formula & case & method & remark & quadrupole coupling C_Q of ¹⁷O [MHz] \\
\hline
amorphous InGaZnO4 of low density (5.24 g/cm³) & O atom (bonded to 1 In, 1 Ga and 2 Zn; 2.42 Å from the defect) at an O vacancy holding one H (charge -1; as H on metal; the missing O was bonded to 2 Ga and 1 Zn; nearest metals Ga at 1.8 Å, Zn at 2.0 Å, Ga at 2.8 Å, Zn at 3.1 Å and Zn at 3.6 Å) & HSE06 on r2SCAN geometries & such values missed their lab check; a learned potential made the glass; it may ionize in a larger cell; metals trap two of the electrons, and in HSE06 such forms are almost never as stable as charge +1; the sign means little, as η is near 1 & -1.57 \\